Computed values

At the r2SCAN level, Al1 Mn1 Zn6 (No. 123) shows a magnetic moment of 0.00 μ_B/atom. According to r2SCAN, B2 Fe4 Sc1 (No. 65) has a magnetic moment of 1.21 μ_B/atom. At the r2SCAN level, Ag3 Sc4 (No. 139) shows a magnetic moment of 0.41 μ_B/atom. According to r2SCAN, Cr1 O6 Sr1 Te1 (No. 163) has a magnetic moment of 0.00 μ_B/atom. At the r2SCAN+rVV10 level, Ba2 Se1 (No. 164) shows a magnetic moment of 0.03 μ_B/atom. According to r2SCAN, Eu1 I1 K2 O6 (No. 225) has a magnetic moment of 0.60 μ_B/atom. According to r2SCAN, Al1 O1 Sc3 (No. 194) has a magnetic moment of 0.24 μ_B/atom. At the r2SCAN+U+rVV10 level, Br8 Cu2 Mn1 Rb3 (No. 164) shows a magnetic moment of 0.29 μ_B/atom. According to r2SCAN, C15 Mn5 Sc12 (No. 189) has a magnetic moment of 0.08 μ_B/atom. According to r2SCAN, Co4 Mg1 Ti3 (No. 166) has a magnetic moment of 0.25 μ_B/atom. According to r2SCAN+U, Ba3 Mn1 O9 Ru2 (No. 164) has a magnetic moment of 0.00 μ_B/atom. According to r2SCAN, Au1 Ti2 Zr1 (No. 131) has a magnetic moment of 0.00 μ_B/atom. According to r2SCAN+rVV10, CH4O7P2Pu (No. 2) has a magnetic moment of 0.27 μ_B/atom. According to r2SCAN, double perovskite Sr2CuWO6 has a magnetic moment of 0.00 μ_B/atom. According to r2SCAN, Ag3 F8 Zn1 (No. 8) has a magnetic moment of 0.00 μ_B/atom. At the r2SCAN level, F9 Ga1 Na2 Rb3 (No. 164) shows a magnetic moment of 0.07 μ_B/atom.